Computed values

WC gives AlCu [P4/mmm] (remark: doubtful) an average v_F of 8.986 10⁵ m/s.
GGA-PBEsol predicts that Ru3Co [R-3m] (on the lattice of Ru3Rh) has an average v_F of 4.268 10⁵ m/s, an electron spin polarization in an energy window around E_F of -15.71 %, a ħω_p (directional average) of 7.875 eV, an intraband plasma frequency ω_p (E ∥ ab) of 8.334 eV, a bare c-axis plasma frequency ω_p,c of 6.864 eV and a product of resistivity and electron mean free path, averaged over directions of 4.531 10⁻¹⁶ Ω m².